Computed values

Q: What does vdW-DF3-opt2 give for KCuC$_2$ (P4/mmm, No. 123)?
A: The formation energy is 0.3 eV/atom.